| Compound | Space group | System | Method | Remark | Result |
|---|---|---|---|---|---|
| diamond-cubic Ge | Fd-3m | P on Ge's site next to interstitial O, at the measured lattice, charge +1, atom: Ge with 1 O at 1.84 Å and 3 Ge at 2.42 to 2.43 Å, 1.8 Å from the defect | r2SCAN ΔSCF | such values missed their lab check; one k-point can split like atoms by about 0.3 eV | initial-state part of the Ge 2p shift (relative to the perfect crystal) 0.52 eV; final-state (screening) part of the Ge 2p shift (relative to the perfect crystal) 0.24 eV |
| one added water molecule (whole or as two hydroxyls) in amorphous In-Ga oxide (In:Ga = 1:2) | - | charge 0, as two hydroxyls, with O bonded to Ga at 1.84 Å, Ga at 1.94 Å, and O bonded to Ga at 1.93 Å, Ga at 2.01 Å | r2SCAN meta-GGA | a learned potential made the glass | highest harmonic wavenumber of the defect's atoms, with the host held 3677 cm-1; mean Bader charge of that O -1.31 e |